DFT results

Calculations on the reaction Ge-H* + Zr(NMe2)4 → Ge-Zr(NMe2)3* + HNMe2 (ligand exchange on a hydrogen-ended surface) on Ge(100)-(2×1), with one H on each dimer atom (1.28 nm² cell) with rev-vdW-DF2//r²SCAN+rVV10 (remark: not checked against measurements) yield an E$_a$ from the adsorbed state of 0.17 eV, a TS energy vs. separated reactants of -0.44 eV, a backward barrier from the adsorbed products of 0.53 eV and an effective energy barrier including the desorption step (largest climb from any state to any later state) of 0.44 eV. With RPBE//r²SCAN+rVV10, we obtain for the reaction Si-O-H* + SiMe3(NMe2) → Si-O-SiMe3* + HNMe2 (next cycle's ligand exchange; following O-H* + SiCl4 → O-SiCl3* + HCl and then O-SiCl3* + H2O → O-SiCl2(OH)* + HCl and then O-SiCl2(OH)* + H2O → O-SiCl(OH)2* + HCl and then O-SiCl(OH)2* + H2O → O-Si(OH)3* + HCl; the grafted Si is bonded to one O of the surface) on α-cristobalite SiO$_2$(101) with a single-silanol density of 4.9 nm⁻² (1.63 nm² cell) (remark: r2SCAN+rVV10 missed its lab check on barriers; a barrierless path may exist) an activation energy E$_a$ measured from the adsorbed state of 0.90 eV, an energy of the transition state with respect to the infinitely separated reactants of 0.88 eV and a backward activation energy from the adsorbed product complex of 1.24 eV. Calculations on the reaction AsH* → As* + H* (decomposition of an adsorbed fragment; the group's H moves to a surface Ge atom that is two bonds from its site) bridging the two atoms of one dimer (Ge and Ge) on otherwise clean Si(001)-2×1 with a top layer of Ge (2.36 nm² cell) with r²SCAN+rVV10 (remark: this method missed its lab check on barriers; the path was followed in a higher electronic state) yield an E$_a$ of 0.97 eV and a reverse barrier of 0.71 eV. With RPBE//r²SCAN+rVV10, we obtain for the reaction CCl4(g) → CCl3* + Cl* (dissociative adsorption; CCl3 goes to the As atom and Cl to the In atom) at a threefold atom at the trench's edge and the dimer atom that it bears (bare In and bare As) on clean InAs(001) β2(2×4) (2.96 nm² cell) (remark: r2SCAN+rVV10 missed its lab check on barriers; its electronic state is in doubt) an E$_a$ from the adsorbed state of 0.39 eV, a TS energy vs. separated reactants of 0.65 eV, a reverse barrier of 1.77 eV and a ΔE‡_overall, largest rise from any state to a subsequent one of 0.65 eV. With r²SCAN+rVV10, we obtain for the etch step (*Si)2(*SiH)Si(NH2) + HCl(g) → (*Si)2(*SiH)SiCl + NH3(g) (HCl replacing NH2) on (100) face of silicon in the 2×1 reconstruction, with each dimer passivated by one NH$_2$ and one H and NH$_2$ confined to one side of the row (1.18 nm² cell) (remark: this method missed its lab check on barriers; a higher saddle may lie on the way; a proton is already shared or passed in the adsorbed state; the saddle covers only a later part of the step) an E$_a$ (from the adsorbed state) of 0.41 eV. With rev-vdW-DF2//r²SCAN+rVV10, we obtain for the etch step HF(g) → F (on 1 W) + H (on 1 O) (HF splitting its H-F bond, starting over W and O) on bare (001) surface of monoclinic WO$_3$ (1.08 nm² cell) (remark: not checked against measurements) an E$_a$ from the adsorbed state of 0.08 eV, an E$_{TS}$ relative to the separated reactants of -0.61 eV and a max_(i<j) (E$_j$ − E$_i$) along the reaction path of 0.08 eV. With RPBE//r²SCAN+rVV10, we obtain for the reaction Ga(CH3)3(g) → Ga(CH3)2* + CH3* (dissociative adsorption; Ga(CH3)2 goes to the N atom and CH3 to the In atom) at two top atoms that face each other across a trough (bare In and bare N) on clean InN(10-10) (1.61 nm² cell) (remark: r2SCAN+rVV10 missed its lab check on barriers) an E$_a$ from the adsorbed state of 0.02 eV, a TS energy vs. separated reactants of -0.38 eV and a reverse barrier of 0.43 eV. Calculations on the reaction O-H* + Ta(NtBu)(NEt2)3 → O-Ta(NtBu)(NEt2)2* + HNEt2 (first ligand exchange) on hydroxylated alpha-Al$_2$O$_3$ (0001) surface with 15.3 bridging OH groups per square nanometre (1.37 nm² cell) with HSE06-D3(BJ)//r²SCAN+rVV10 (remark: r2SCAN+rVV10 missed its lab check on barriers) yield an activation barrier, largest rise from a minimum to a saddle of 1.08 eV, a TS energy vs. separated reactants of -0.36 eV and an E$_a$,rev (from an intermediate) of 0.23 eV. Calculations on the reaction OH* + MeOH → OMe* + H2O (surface group's replacement) on hydroxylated anatase TiO2(001), with 4.7 terminal OH per nm² (1.28 nm² cell) with rev-vdW-DF2//r²SCAN+rVV10 (remark: not checked against measurements) yield an E$_a$ from the adsorbed state of 0.55 eV, a TS energy vs. separated reactants of -0.24 eV, a backward barrier from the adsorbed products of 0.19 eV and an effective energy barrier including the desorption step (largest climb from any state to any later state) of 0.57 eV. Calculations on the reaction WCl4* → WCl3* + Cl* (further dissociation; following WCl5 → WCl4* + Cl*; the grafted W is bonded to four Ta of the surface) on clean tantalum (110) surface (1.23 nm² cell) with r²SCAN+rVV10 (remark: not checked against measurements; the starting surface has a lower form) yield an E$_a$ of 0.01 eV. With HSE06-D3(BJ)//r²SCAN+rVV10, we obtain for the reaction N2H4(g) + C2H5* → N2H3* + C2H6(g) (exchange with a surface group; the molecule's H atom bonds to the surface group's C atom, and the rest of the molecule stays on the surface) at a surface Ga atom on H-terminated GaN(0001) apart from the reaction site (H on three top atoms in four, a neighbouring Ga bears H, 1.05 nm² cell) (remark: not checked against measurements; the barrier may be largely the molecule's release from another site) an E$_a$ from the adsorbed state of 1.58 eV, a TS energy vs. separated reactants of -0.37 eV and a backward barrier from the adsorbed products of 0.30 eV. With r²SCAN+rVV10, we obtain for the reaction O-H* + FeCp2 → O-Fe(C5H5)* + CpH (first ligand exchange) on hydroxylated monoclinic HfO$_2$($\bar{1}$11) with 2.3 terminal and 2.3 bridging OH/nm² (1.31 nm² cell) (remark: this method missed its lab check on barriers; a spin crossing wasn't calculated; its electronic state is in doubt; the path was followed in a higher electronic state) an E$_a$ from the adsorbed state of 2.09 eV, a TS energy vs. separated reactants of 1.23 eV, a backward barrier from the adsorbed products of 0.57 eV and an effective energy barrier including the desorption step (largest climb from any state to any later state) of 2.09 eV. With RPBE//r²SCAN+rVV10, we obtain for the reaction O-H* + Ga(iPr)3 → O-Ga(iPr)2* + C3H8 (first ligand exchange) on hydroxylated β-Ga2O3(010), with 5.8 terminal OH and 5.8 bridging OH per nm² (1.37 nm² cell) (remark: r2SCAN+rVV10 missed its lab check on barriers) an E$_a$ from the adsorbed state of 0.93 eV, a TS energy vs. separated reactants of 1.45 eV, a backward barrier from the adsorbed products of 1.96 eV and an effective energy barrier including the desorption step (largest climb from any state to any later state) of 1.45 eV. Calculations on the reaction Me* → CH2* + H* (ligand's decomposition on a metal; following CH4 → Me* + H) on clean rhodium (111) surface (0.99 nm² cell) with r²SCAN+rVV10 (remark: r2SCAN+rVV10's magnetism here may be an artefact) yield an activation energy from the start of the reaction path of 0.41 eV and a reverse barrier of 0.56 eV. Calculations on the etch step *Zr + *NH2 + HCl(g) → *Zr-Cl + NH3(g) (HCl turning NH2 into NH3; once the site has reacted with 2 HCl) on ZrN (100) surface, no adsorbates (1.36 nm² cell) with r²SCAN+rVV10 (remark: not checked against measurements; a barrierless path may exist; a higher saddle may lie on the way; the saddle covers only a later part of the step) yield an E$_a$ from the adsorbed state of 0.41 eV and an E$_{TS}$ relative to the separated reactants of -0.48 eV. Calculations on the reaction O-H* + In(acac)3 → O-In(acac)2* + Hacac (first ligand exchange) on hydroxylated rutile SnO2(110), with 4.7 terminal OH and 4.7 bridging OH per nm² (1.29 nm² cell) with rev-vdW-DF2//r²SCAN+rVV10 (remark: r2SCAN+rVV10 missed its lab check on barriers; crowded by its periodic images; sensitive to the slab's thickness; the saddle may be that of another motion) yield an E$_a$ from the adsorbed state of 0.22 eV, a TS energy vs. separated reactants of -0.93 eV and an E$_a$,rev (from an intermediate) of 0.17 eV. With RPBE//r²SCAN+rVV10, we obtain for the reaction N-GaMe2* + N2H4 → N-GaMe(NHNH2)* + CH4 (co-reactant's ligand exchange; following N-H* + GaMe3 → N-GaMe2* + CH4; the grafted Ga is bonded to one N and one NH2 of the surface) on β-phase Si$_3$N$_4$(0001) at coverages of 6.0 NH$_2$ nm⁻² and 6.0 NH nm⁻² (1.50 nm² cell) (remark: r2SCAN+rVV10 missed its lab check on barriers) an activation barrier, largest rise from a minimum to a saddle of 1.63 eV, an energy of the transition state with respect to the infinitely separated reactants of 1.34 eV and an E$_a$,rev from an intermediate of 2.38 eV. Calculations on the ligand transfer F* + TiCl4 → Cl* + TiFCl3, which hands Cl to a top Hf atom (originally bonded to 6 F) on amorphous-state HfF$_4$ (1.39 nm² cell) with ωB97M-V//r²SCAN+rVV10 (remark: r2SCAN+rVV10 missed its lab check on barriers; a higher saddle may lie on the way; a lower path may exist; one site of one small amorphous model) yield an E$_a$ from the adsorbed state of 0.10 eV, an E$_{TS}$ relative to the separated reactants of -0.78 eV and a backward barrier from the adsorbed product state of 0.07 eV. With RPBE//r²SCAN+rVV10, we obtain for the ligand transfer F* + TiBr4 → Br* + TiFBr3, which hands Br to a top Li atom (originally bonded to 5 F) on LiF(100) (1.18 nm² cell) (remark: r2SCAN+rVV10 missed its lab check on barriers; a lower path may exist; the saddle covers only part of the step) an activation energy from the initial state of 0.31 eV, an E$_{TS}$ relative to the separated reactants of 0.60 eV and an overall activation barrier including product desorption (maximum energy increase from any state to a subsequent one) of 0.60 eV. Calculations on the reaction Cl* + H* → HCl(g) (recombinative desorption) at neighbouring atoms of two dimers in one row (Ge-Cl and Ge-H) on Ge(001)-2×1 with H termination outside the reaction site and one Ga substituted for the first atom's dimer partner (no H on Ga, 2.56 nm² cell) with rev-vdW-DF2//r²SCAN+rVV10 (remark: r2SCAN+rVV10 missed its lab check on barriers; no saddle was found) yield an E$_a$ of 1.75 eV. With HSE06-D3(BJ)//r²SCAN+rVV10, we obtain for the reaction GeCl2(g) + H* → GeHCl2* (insertion in a surface bond) at a surface Sn atom next to Ge on hydrogen-passivated germanium (001) surface with 2×1 periodicity (2.56 nm² cell) (remark: not checked against measurements) an E$_a$ from the adsorbed state of 1.03 eV, a TS energy vs. separated reactants of 0.09 eV, a reverse barrier of 1.56 eV and a ΔE‡_overall, largest rise from any state to a subsequent one of 1.03 eV. With RPBE//r²SCAN+rVV10, we obtain for the reaction CBr4(g) → CBr3* + Br* (dissociative adsorption; CBr3 goes to the Sb atom and Br to the In atom) at two bonded surface atoms (bare In and bare Sb) on bare InSb(110) (1.80 nm² cell) (remark: r2SCAN+rVV10 missed its lab check on barriers; its electronic state is in doubt) a forward barrier from an intermediate state of 0.56 eV, a TS energy vs. separated reactants of 0.58 eV and a reverse activation barrier, largest minimum-to-saddle rise of 1.60 eV. Calculations on the reaction 2 N (adatoms) → N2(g) (desorption of a group V dimer) at two adatoms in neighbouring hollows (bare N and bare N) on clean Al0.25Ga0.75N(0001) with N adatoms (not counting the cost of moving one adatom there from the 2×2 pattern, 1.04 nm² cell) with HSE06-D3(BJ)//r²SCAN+rVV10 (remark: not checked against measurements; a higher saddle may lie on the way; a spin crossing wasn't calculated; its electronic state is in doubt; one random arrangement of the alloy) yield an E$_a$ of 2.75 eV. Calculations on the reaction NMe2* → NMe* + CH3* (ligand's decomposition on a metal; following HNMe2 → NMe2* + H) on clean tungsten (110) surface (1.13 nm² cell) with rev-vdW-DF2//r²SCAN+rVV10 (remark: not checked against measurements) yield an E$_a$ of 1.31 eV and a reverse barrier of 2.70 eV.